First-principles data

[r²SCAN+rVV10] ordered Mg0.5Cd0.5SnO2 [Pmm2]: energy at which optical absorption first reaches 10 per micrometre = 1.560 eV, reflectance at 589 nm = 26.08 %, 589 nm refractive index = 2.631, extinction coefficient κ (λ = 589 nm) = 1.026, 193 nm refractive index = 1.661, extinction coefficient κ (λ = 193 nm) = 1.220
[B3LYP] SiGe [P-4m2], +1% biaxial strain in the (100) plane: energy at which optical absorption first reaches 10 per micrometre = 3.141 eV, reflectance at 589 nm = 32.43 %, 589 nm refractive index = 3.645, extinction coefficient κ (λ = 589 nm) = 0.025, 193 nm refractive index = 1.816, extinction coefficient κ (λ = 193 nm) = 3.321
[Hartree-Fock] Sc3SbSe2Te4 [Pm]: energy at which optical absorption first reaches 10 per micrometre = 6.467 eV, reflectance at 589 nm = 16.89 %, 589 nm refractive index = 2.396, 193 nm refractive index = 3.414, extinction coefficient κ (λ = 193 nm) = 0.078
[HSEsol] ScHSSe [Cmc21], +1% biaxial strain in the (010) plane: energy at which optical absorption first reaches 10 per micrometre = 3.074 eV, reflectance at 589 nm = 18.64 %, 589 nm refractive index = 2.519, extinction coefficient κ (λ = 589 nm) = 0.000, 193 nm refractive index = 1.726, extinction coefficient κ (λ = 193 nm) = 1.352